Simulation summary

wurtzite GaN with Sr on 25% of the cation sites and Hf on 25% of the cation sites, stress-free, one quasi-random Ga24Sr12Hf12N48 cell, uniform polarization reversal through the layered hexagonal structure by HSE06 on r²SCAN+rVV10 geometries -> theoretical band gap Eg (at the transition state) 2.1 eV
polar orthorhombic (Pca21) HfO2 with N on 1.56% of the anion sites and F on 1.56% of the anion sites, stress-free, Hf32O62NF cell, uniform polarization reversal with the polar and spacer layers swapping roles by HSE06 on r²SCAN+rVV10 geometries (remark: another path to the same state is lower) -> theoretical band gap Eg (at the transition state) 5.9 eV
wurtzite AlN with Ca on 16.7% of the cation sites and Zr on 16.7% of the cation sites, (0001) film at +1% biaxial strain, one quasi-random Al32Ca8Zr8N48 cell, uniform polarization reversal through the layered hexagonal structure by HSE06 on r²SCAN+rVV10 geometries -> theoretical band gap Eg (at the transition state) 1.6 eV
wurtzite GaN with 8.33% In on the cation sublattice, (0001) film at 0% biaxial strain, one quasi-random Ga44In4N48 cell, lowest unconstrained path found for polarization reversal in 48 formula units by HSE06 on r²SCAN+rVV10 geometries -> theoretical band gap Eg (at the transition state) 2.8 eV
bilayer of BiTeBr (Br-Bi-Te from the bottom) on BiTeBr (Te-Bi-Br from the bottom) in AbC AbC stacking, sites lettered from the bottom, anions in capitals by LDA (remark: not checked against measurements) -> theoretical band gap Eg 1.5 eV
antipolar Pbca phase of HfO2 with 3.12% of anion sites occupied by N and 1.56% of O sites left vacant for charge compensation, clamped to the polar phase's (111) plane at 0% biaxial strain, in its own lowest orientation, Hf32O61N2 cell by HSE06 on r²SCAN+rVV10 geometries (remark: not checked against measurements) -> theoretical band gap Eg (counting any defect levels) 4.7 eV
polar o-HfO2 with 12.5% of the cations replaced by Al and 3.12% of the O sites left vacant as compensation, clamped to the polar phase's (001) plane at -2% biaxial strain, in its own lowest orientation, one quasi-random Hf28Al4O62 cell by LDA (remark: not checked against measurements) -> theoretical band gap Eg (counting any defect levels) 3.8 eV
strontium- and silicon-codoped wurtzite GaN, with 4.17% and 4.17% of cation sites occupied, respectively, stress-free, one quasi-random Ga44Sr2Si2N48 cell, lowest unconstrained path found for polarization reversal in 48 formula units by HSE06 on r²SCAN+rVV10 geometries -> theoretical band gap Eg (at the transition state) 2.6 eV
bilayer of GaSe-type Ga2SSe (S-Ga-Ga-Se from the bottom) on ZrS2 in AbC AccA stacking, sites lettered from the bottom, anions in capitals, strained to a common lattice by HSE06 on r²SCAN+rVV10 geometries (remark: not checked against measurements) -> theoretical band gap Eg 1.4 eV
bilayer WSSe with the Se–Se interface (S–W–Se/Se–W–S) and AbA BcB stacking, at +2% biaxial strain, sites lettered from the bottom, anions in capitals by r²SCAN+rVV10 (remark: not checked against measurements) -> theoretical band gap Eg 1.2 eV
Al0.75Sc0.25N in the flat-layer P6_3/mmc-type hexagonal structure (planarity imposed), with Mg on 4.17% and Zr on 4.17% of cation sites, stress-free, one quasi-random Al32Sc12Zr2Mg2N48 cell by HSE06 on r²SCAN+rVV10 geometries (remark: this method missed its lab check) -> theoretical band gap Eg (counting any defect levels) 2.9 eV
HfSe2 under ZrSSe (Se-Zr-S from the bottom), AbC AcB-stacked bilayer, sites lettered from the bottom, anions in capitals, strained to a common lattice by rev-vdW-DF2 (remark: not checked against measurements) -> theoretical band gap Eg 0.2 eV